DFT results

C10H8N2S2 in P21/c (at 6 GPa) was studied in rVV10, where its calculated smallest direct gap equals 2.187 eV.